LaAg6Al2 (space group P4/mmm), Sn substituting for Al, 1 in 8; GGA-PBEsol; substitution energy: -0.23 eV
rhombohedral Ti<sub>3</sub>Al<sub>4</sub>C<sub>6</sub> (space group R-3m), Zr<sub>Ti</sub> (site 2 of 2), 1/12 substitution; GGA-PBEsol; substitution energy: -0.13 eV
GeSb4STe6 (space group P-3m1), Bi substituting for Sb (next to 6 Te), 1 in 12; HSE06 (remark: doubtful: it includes the strain energy of another functional's geometry); substitution energy: -0.30 eV
cubic AgPtZrMg (space group F-43m), Hf<sub>Zr</sub>, 1/8 substitution; BEEF-vdW (remark: doubtful: it includes the strain energy of another functional's geometry); substitution energy: 0.07 eV